Crystal, System, Functional, Remark, Reaction energy (each species adsorbed separately) [eV]
reaction Rh(EtCp)(chd)* + O* → Rh(cyclo[C(CHCH3)CHCHCHCH])(chd)* + OH* on Rh(111), "chd: 1,3-cyclohexadiene", r2SCAN+rVV10//rev-vdW-DF2, this method puts whole depositions too far uphill; the slab's lower magnetic state isn't used, -2.14